Simulation summary

HfSi4C5 (P3m1) | SCAN+rVV10 | E_form: -0.2 eV atom⁻¹
AgCo3La2Si4 (C222) | DFT-PBEsol | E_form: -0.6 eV atom⁻¹
HfZrBr8 (P2) | optB88-vdW | E_form: -1.8 eV atom⁻¹
AuNaK2F6 (Fm-3m) | DFT-HSE06 (remark: doubtful: a missing or small moment may come from starting with too little spin, or none) | E_form: -2.0 eV atom⁻¹
SrCsCO3F (P-6m2) | RPA@r2SCAN | E_form: -2.6 eV atom⁻¹
ZrTa2C3 (P4/nmm) | PET-OMat-S (machine-learned potential) | E_form: -0.7 eV atom⁻¹
Mo4TiTa (P-3m1) | DFT-r2SCAN | E_form: -0.1 eV atom⁻¹
AlAgCl3Br (P1) | DFT (LDA) | E_form: -1.3 eV atom⁻¹